According to r2SCAN meta-GGA, an isolated W solute atom in triclinic WTa<sub>35</sub>N<sub>18</sub> [P1] has an impurity solution enthalpy of 1.00 eV, a dopant solution energy at the solubility limit of 1.00 eV, a change in supercell volume induced by a single dopant atom of -1.7 Å^3 and a vacancy–solute binding energy E<sub>b</sub> of 0.43 eV.
At the r2SCAN meta-GGA level, an isolated Te solute atom in monoclinic Ag<sub>24</sub>Pd<sub>11</sub>Te [Cm] (remark: with the Te on Ag) shows an impurity solution enthalpy of 0.00 eV, a dopant solution energy at the solubility limit of 0.89 eV, a change in supercell volume induced by a single dopant atom of 8.3 Å^3 and a vacancy–solute binding energy E<sub>b</sub> of 0.76 eV.
At the r2SCAN meta-GGA level, a dilute Ru solute in Nb11RuSi24 [C222] shows an impurity solution enthalpy of -0.80 eV, a dopant solution energy at the solubility limit of 0.90 eV, a change in supercell volume induced by a single dopant atom of -6.1 Å^3 and a vacancy–solute binding energy E<sub>b</sub> of 0.60 eV.
According to r2SCAN meta-GGA, a dilute Cm solute in Y7CmB16 [P6/mmm] has an impurity solution enthalpy of 0.66 eV, a dopant solution energy at the solubility limit of 0.66 eV, a change in supercell volume induced by a single dopant atom of 1.6 Å^3 and a vacancy–solute binding energy E<sub>b</sub> of 0.15 eV.
At the r2SCAN meta-GGA level, an isolated Sb solute atom in cubic Mo<sub>26</sub>Sb [Im-3m] shows an impurity solution enthalpy of 0.64 eV, a dopant solution energy at the solubility limit of 0.64 eV, a change in supercell volume induced by a single dopant atom of 3.6 Å^3 and a vacancy–solute binding energy E<sub>b</sub> of 0.69 eV.
At the r2SCAN meta-GGA level, a dilute Te solute in Ag9Au17Te [Imm2] shows an impurity solution enthalpy of 0.88 eV, a dopant solution energy at the solubility limit of 1.06 eV, a change in supercell volume induced by a single dopant atom of 10.1 Å^3 and a vacancy–solute binding energy E<sub>b</sub> of 0.36 eV.